DFT results

the (221) B2 CaHg surface was studied in r²SCAN+rVV10, where its surface energy γ equals 0.9 J/m^2.

Within r²SCAN+rVV10, the (101) Ba3B2N4 surface [P212121, #19] is found to have a surface energy γ of 0.8 J/m^2.

the (102) CuZn7Sn8As16 surface [I-4, #82] was studied in r²SCAN, where its surface energy γ equals 0.8 J/m^2.

Within r²SCAN, the (11-20) Ti2Ga surface [P63/mmc, #194] is found to have a surface energy γ of 2.0 J/m^2.

the (221) Er3InS6 surface [Cmc21, #36] was studied in r²SCAN, where its surface energy γ equals 0.6 J/m^2.

the (130) Ti2MoGe6 surface [C222, #21] was studied in r²SCAN, where its surface energy γ equals 1.4 J/m^2.

Within r²SCAN, the (105) Sc2ZrN surface [Immm, #71] is found to have a surface energy γ of 1.5 J/m^2.

Within r²SCAN, the (110) surface of LiErO2 [P21/c] is found to have a surface energy γ of 1.0 J/m^2.